According to r²SCAN+U, with Eu²⁺ and U = 5 eV, C1 Eu1 N2 in R-3m has a lowest-lying empty 4f level position calculated with r2SCAN + Hubbard U of 12.0 eV and a r2SCAN+U energy of the highest occupied 4f state of 1.5 eV. According to PBE, B6 Ru1 Sc2 in Cmmm has a net magnetic moment μ of 0.00 μB/atom.